DFT (LDA) run on MgHgS2 in P-4m2, -1% biaxial strain in the (001) plane finished: volume = 23.0 Å³/atom
DFT-PBEsol run on hexagonal AlCu in P-6m2 finished: density of states within about 0.2 eV of the Fermi level = 0.231 states/eV per atom, mean Fermi velocity = 8.391 10⁵ m/s, Drude plasma energy (mean over directions) = 6.215 eV, Drude plasma energy (in the basal plane) = 6.167 eV, Drude plasma energy (along c) = 6.309 eV, resistivity times mean free path, ρλ (mean over directions) = 12.73 10⁻¹⁶ Ω m²
PET-OMAD-S (machine-learned potential) run on orthorhombic Hf2TiC3 in Immm finished: volume = 11.5 Å³/atom
DFT-HSE06 run on cubic K5Na3S4 in P-43m finished: computed band gap = 3.30 eV